Formula, Symmetry, Case, Theory, Remark, Hole eff. mass (directional harmonic avg.) [m_e]
triclinic C7H5Cl2NO2, "P-1, #2", -, r2SCAN, doubtful, 4.132
MgSiO3 post-perovskite, Cmcm, +2.4% uniaxial strain along [100], PBEsol, doubtful, 1.542
monoclinic C12H16CdN2O8, "C2/m, #12", 1.5 GPa, rVV10, doubtful, 3.701
triclinic C16H4Br4N4, "P-1, #2", "+3.6% biaxial strain in (100), no Poisson relaxation", r2SCAN+D3(BJ), doubtful, 1.817